DFT results

Compound; Case; Method; Remark; Solute segregation energy to the energetically preferred site from a substitutional site in bulk IrAl (negative if bound) [eV]
Ag substituting for Ir at the Σ5 (310)[001] symmetric tilt grain boundary in IrAl with the CsCl structure; one impurity atom per 0.85 nm²; RPBE; not checked against measurements; -0.81